Calculated properties

Within r2SCAN+D3(BJ), ZrTiTe4 (P2/m) (remark: without LO-TO splitting) is found to have a highest-frequency Γ mode without LO–TO splitting of 250 1/cm.
HfTi2Fe6Sn3 (Immm) was studied in HISS, where its theoretical band gap equals 2.21 eV.